Relaxed structures from a DFT study of O on P's site next to Sn on In's site in InP (F-43m)

They can include metastable forms, forms that only their symmetry keeps from distorting, and reference structures, such as a clean host or a free molecule. Many lattices were held, and may come from another functional. Learned potentials proposed many of the starting structures, and made any amorphous part.

A supercell with the defect (107 In, 1 O, 107 P and 1 Sn atoms), relaxed in r2SCAN:
216
Lattice="0 0 17.7201 0 17.7203 0 -17.7203 0 0" pbc="T T T"
In -8.848 2.949 0.004
In -5.892 5.886 0
In -14.772 8.873 0.004
In -8.861 8.86 0.001
In -2.952 8.859 0.009
In -11.834 11.829 0
In -5.915 11.805 0.01
In -0.008 11.825 0.006
In -8.862 14.77 0.01
In -5.895 17.713 0.007
In -2.898 14.823 0.239
Sn -0.176 17.542 0.178
P -16.253 1.469 1.358
P -4.333 1.38 1.479
P -10.334 1.475 1.476
P -13.282 4.44 1.468
P -7.345 4.392 1.486
P -1.466 4.42 1.466
P -16.246 7.387 1.476
P -10.334 7.388 1.487
P -4.428 7.376 1.478
P -7.39 10.331 1.487
P -1.485 10.343 1.484
P -13.329 10.376 1.486
P -10.345 13.293 1.478
P -4.458 13.262 1.518
P -16.341 13.388 1.477
P -7.377 16.236 1.484
P -13.302 16.255 1.465
O -1.96 15.76 1.959
In -14.815 0.017 2.903
In -17.705 2.908 2.903
In -11.825 2.945 2.946
In -5.844 2.889 2.937
In -14.776 5.897 2.946
In -8.849 5.879 2.943
In -2.942 5.893 2.942
In -11.841 8.873 2.943
In -14.832 11.877 2.935
In -11.829 14.78 2.941
In -0.239 14.823 2.896
In -2.897 17.48 2.896
In -5.92 8.838 2.958
In -0.01 8.86 2.951
In -8.883 11.802 2.958
In -2.983 11.781 2.984
In -5.94 14.737 2.984
In -8.861 17.711 2.951
P -1.479 1.38 4.331
P -16.341 16.243 4.332
P -13.319 1.463 4.405
P -7.369 1.464 4.417
P -16.258 4.402 4.405
P -10.341 4.418 4.422
P -4.415 4.407 4.415
P -13.302 7.38 4.422
P -7.391 7.36 4.435
P -1.479 7.376 4.428
P -10.36 10.33 4.435
P -16.256 10.351 4.417
P -13.314 13.306 4.414
P -10.345 16.242 4.428
P -4.454 10.304 4.454
P -7.416 13.266 4.454
P -1.517 13.262 4.458
P -4.457 16.202 4.457
In -2.936 2.889 5.843
In -14.832 14.785 5.843
In -11.834 0 5.891
In -14.773 2.948 5.894
In -8.851 2.943 5.889
In -11.816 5.905 5.892
In -5.899 5.881 5.898
In 0 5.887 5.891
In -2.958 8.838 5.919
In -14.777 8.869 5.89
In -8.871 8.85 5.903
In -11.841 11.823 5.898
In -5.926 11.795 5.926
In -0.01 11.805 5.915
In -2.983 14.736 5.939
In -8.883 14.763 5.919
In -5.914 17.709 5.914
In -0.008 17.714 5.895
P -1.486 4.392 7.345
P -13.329 16.235 7.344
P -16.251 1.469 7.37
P -10.336 1.467 7.366
P -4.417 1.465 7.369
P -13.293 4.427 7.369
P -7.38 4.415 7.38
P -16.254 7.384 7.366
P -10.344 7.376 7.383
P -4.435 7.36 7.391
P -13.305 10.34 7.38
P -7.401 10.32 7.4
P -1.488 10.331 7.39
P -16.256 13.303 7.37
P -10.36 13.286 7.39
P -4.454 13.266 7.416
P -7.39 16.233 7.389
P -1.485 16.236 7.377
In -0.004 2.949 8.848
In -11.804 2.954 8.841
In -14.767 5.916 8.841
In -2.943 5.88 8.848
In -11.841 14.777 8.847
In -14.772 17.716 8.848
In -8.861 -0.001 8.86
In -5.889 2.943 8.851
In -8.854 5.903 8.853
In -5.904 8.849 8.871
In -11.818 8.868 8.853
In -0.002 8.86 8.86
In -14.777 11.831 8.851
In -8.871 11.817 8.87
In -2.958 11.801 8.883
In -5.92 14.763 8.882
In -0.01 14.769 8.861
In -2.952 17.711 8.861
P -13.281 1.474 10.315
P -7.366 1.467 10.335
P -1.476 1.475 10.333
P -16.246 4.44 10.315
P -10.331 4.427 10.331
P -4.422 4.418 10.34
P -13.293 7.39 10.331
P -7.383 7.376 10.344
P -1.487 7.387 10.333
P -10.344 10.338 10.344
P -16.254 10.355 10.336
P -13.302 13.298 10.34
P -1.479 13.292 10.344
P -16.246 16.244 10.333
P -10.334 16.234 10.333
P -4.429 16.242 10.344
P -4.435 10.329 10.36
P -7.391 13.285 10.36
In -17.715 0.006 11.811
In -11.802 0.003 11.802
In -5.892 0 11.834
In -2.946 2.945 11.824
In -14.75 2.971 11.781
In -8.841 2.954 11.803
In -17.717 5.918 11.802
In -11.804 5.917 11.803
In -5.892 5.905 11.815
In -14.767 8.879 11.804
In -8.854 8.867 11.817
In -2.943 8.872 11.841
In -11.816 11.828 11.815
In -5.899 11.822 11.839
In 0 11.829 11.833
In -14.776 14.774 11.823
In -8.849 14.777 11.84
In -2.942 14.779 11.827
P -16.223 1.497 13.256
P -10.315 1.474 13.28
P -4.405 1.462 13.319
P -13.28 4.441 13.279
P -7.369 4.427 13.293
P -1.468 4.439 13.281
P -16.246 7.405 13.281
P -10.331 7.389 13.293
P -4.422 7.38 13.302
P -7.38 10.34 13.305
P -13.293 10.351 13.293
P -1.486 10.375 13.328
P -16.258 13.315 13.318
P -10.34 13.298 13.302
P -4.415 13.305 13.313
P -7.346 16.234 13.328
P -13.282 16.252 13.281
P -1.466 16.255 13.3
In -14.742 0.042 14.742
In -17.679 2.978 14.742
In -11.781 2.971 14.749
In -14.75 5.939 14.749
In -2.903 0.016 14.814
In -5.894 2.948 14.772
In -8.841 5.917 14.766
In -2.946 5.896 14.775
In -11.804 8.879 14.766
In -5.89 8.869 14.777
In -0.004 8.872 14.772
In -14.773 11.826 14.772
In -8.851 11.831 14.777
In -2.936 11.877 14.831
In -17.705 14.817 14.812
In -11.825 14.774 14.775
In -5.844 14.783 14.831
In -8.848 17.716 14.771
P -13.256 1.497 16.223
P -10.315 4.44 16.246
P -16.223 4.464 16.223
P -13.281 7.405 16.246
P -1.476 7.387 16.245
P -10.334 16.244 16.245
P -7.37 1.469 16.251
P -1.356 1.466 16.254
P -4.405 4.401 16.258
P -7.366 7.385 16.254
P -16.251 10.35 16.251
P -10.336 10.355 16.254
P -4.417 10.351 16.255
P -13.319 13.315 16.257
P -7.37 13.303 16.256
P -1.479 13.389 16.339
P -4.333 16.241 16.339
P -16.254 16.363 16.251
In -11.812 0.006 17.714
In -2.903 2.906 17.704
In -14.742 2.978 17.678
In -17.715 5.909 17.714
In -11.802 5.918 17.717
In -14.815 14.817 17.703
